Calculated properties

gas-phase dissociative ionization e⁻ + LaEt2(NH2) → LaEt2⁺ + NH2 + 2 e⁻; PBE0-D3(BJ)//ωB97X-D3(BJ) (remark: not checked against measurements); thermochemical threshold at 0 K: 8.57 eV
surface reaction AlH(CH$_3$)$_2$* → Al(CH$_3$)$_2$* + H* on aluminum-terminated RuAl(100) precovered with 6.5 CH$_3$/nm², surface cell area 1.07 nm²; harmonic transition-state theory on rev-vdW-DF2 (remark: this method missed its lab check on clean surfaces' barriers; the barrier may be too high, as the path starts above the reactants' lowest state; the layer rearranges into a higher form than its reference, and a lower one may exist); log10(k$_f$/s⁻¹) at 200 °C: -1.9; log10(k$_f$/s⁻¹) at 300 °C: 0.8; log10(k$_f$/s⁻¹) at 400 °C: 2.7; log10 of the reactive sticking coefficient at 300 °C, neglecting site blocking by the layer: -9.0
Ag impurity in a Σ3(110) twist boundary of BCC Mo, solute in place of Mo, solute density per area 4.75 nm⁻²; LAK + Landauer transport (remark: the same calculation in r2SCAN missed its lab check on pure metals' clean boundaries; may not be converged); solute-induced increase in specific grain boundary resistance: 0.314 fΩ m²; RA product: 1.11 fΩ m²; ⟨R⟩, average electron reflection probability: 55.2 %; G/A (Landauer): 0.4986 ×10¹⁵ S/m²
Sr_Pb at the 180° (110) domain wall in tetragonal PbTiO$_3$, a, b lattice-matched to SrTiO$_3$, defect charge 0 e, position (0, 0, 0) in fractions of the non-polar parent unit cell, 1 defect/91 Å² of domain wall; HSE06 on r²SCAN+rVV10 geometries (remark: not checked against measurements); E$_{bind}$ (defect–wall, positive when attractive): 0.102 eV; defect energy offset between the two domains, magnitude: 0.000 eV
Re (rhenium) (P6$_3$/mmc), freestanding 0.67-nm-thick (0001)-oriented thin film, 3-monolayer film, J ∥ [11$\bar{2}$0], 300 K; r2SCAN meta-GGA (remark: not checked against measurements); ballistic electrical conductance per unit width with a rigid -0.2 eV shift of the Fermi level: 13.6 G₀/nm; ballistic electrical conductance per unit width with a rigid -0.1 eV shift of the Fermi level: 14.6 G₀/nm; ballistic electrical conductance per unit width with a rigid +0.1 eV shift of the Fermi level: 14.2 G₀/nm; ballistic electrical conductance per unit width with a rigid +0.2 eV shift of the Fermi level: 12.7 G₀/nm
uncovered 4H-SiC(11$\bar{2}$0), etch step SF4(g) → F (on 1 Si) + SF3 (on 1 C) (SF4 breaking its S-F bond), 1.07 nm² surface cell; r²SCAN+rVV10 (remark: not checked against measurements; no saddle was found); forward activation energy, relative to the initial state (IS): 0.00 eV
amorphous SiO$_2$ containing one OH for every six silicon atoms (simulated as Si$_{36}$O$_{75}$H$_6$), reaction Si-OH + HBr → Si-Br + H2O of one molecule with one Si-OH bond, single typical site, bond length 1.61 Å, target Si coordination: 4 O, leaving O coordination: 1 H and 1 Si, angle to the bond at O: 120°; r²SCAN+rVV10 (remark: the glass is a bond-switching model; leaves out any barrier to the bond's final parting); calculated gamma-point energy gap of the simulation cell at the TS geometry: 4.44 eV
aqueous H$_2$O$_2$/F⁻ oxidation of the Si-H bond, with Si(SiH$_3$)$_2$F-H as a cluster model of silicon, multi-step oxidation pathway, 3 extra explicit waters, 1 mol L⁻¹ pre-associated etchant; ωB97M-V/SMD//B3LYP-D4 (remark: this method missed its lab check; no saddle was found, so a constrained structure stands in for it); relative electronic energy of TS1 (Si–O formation and H transfer, separated reactants set to zero): -12.5 kJ/mol
Be/Sn co-substituted GaN in the layered hexagonal phase, kept flat, with cation-site fractions of 4.17% and 4.17%, respectively, zero stress, one Ga$_{44}$Be$_2$Sn$_2$N$_{48}$ special quasirandom structure (SQS); r²SCAN+rVV10; cell volume divided by the number of cation sites: 22.32 Å^3; c/a ratio: 1.445
β-phase Si$_3$N$_4$(0001) at coverages of 6.0 NH$_2$ nm⁻² and 6.0 NH nm⁻², reaction N-H* + Si(NCO)4 → N-Si(NCO)3* + HNCO (first ligand exchange), 1.50 nm² supercell; r²SCAN+rVV10; zero-point correction to the barrier height measured from the adsorbed reactants: -0.03 eV; zero-point energy of the transition state relative to that of the isolated reactants: 0.03 eV; ZPE contribution to the adsorption energy of the intact reactant: 0.05 eV; ΔZPE (separated reactants → separated products): -0.06 eV
m-ZrO$_2$($\bar{1}$11), clean surface, etch step NF3(g) → 2 F (each on 1 Zr) + F (on 2 Zr) + N (on 1 O), which forms NO, with the surface's Zr-O and Zr-O parted, where the NO is held as a cation (NF3 breaking its N-F bond), 1.33 nm² surface cell; r²SCAN+rVV10 (remark: not checked against measurements); E$_a$ from the adsorbed state: 0.25 eV; E$_{TS}$ − E$_{separated}$ reactants: -0.23 eV; reverse barrier: 5.19 eV; highest overall barrier between any state and a later state on the energy profile: 0.25 eV
ZrSiO4 (I41/amd), Al on Si's site, charge 0, spin 1/2, about Cs symmetry, nucleus: Zr with 8 O at 2.10 to 2.36 Å, 2.36 Å from the atom with the most spin; PBEsol on HSE06 geometries (remark: a lower, rearranged state exists); ⁹¹Zr nuclear quadrupole coupling constant (NQCC): -13.8 MHz; integrated spin magnetization in the atom's Voronoi volume: -0.008 electrons